Calculated properties

Crystal; Case; Method; Remark; Result
a free-standing (110) film of 6 cation layers cut from rutile (P42/mnm) TiO2; 2×1 cell, bare, doped with 1 Ca for Ti and 1 O vacancy per 38 Å² cell, dopants in the middle layers; PBEsol on r2SCAN+rVV10 geometries; not checked against measurements; "solution energy (taking up rock-salt CaO and giving off rutile TiO2) 1.311 eV per Ca; magnitude of the doping-induced change in the vacuum-level step 0.36 eV"
free-standing (100) slab of polar orthorhombic (Pca21) ZrO2 with 6 cation layers; polar c axis, 1×2 surface cell (51 Å²), unpassivated, 1 Ca_Zr + 1 V_O per cell, Ca in the subsurface (second) cation layer; r2SCAN on r2SCAN+rVV10 geometries; not checked against measurements; "doping energy per Ca atom, rock-salt CaO source and m-ZrO2 sink 0.743 eV per Ca; doping-induced change in the vacuum level difference (dopant-side surface minus opposite surface) 0.53 eV"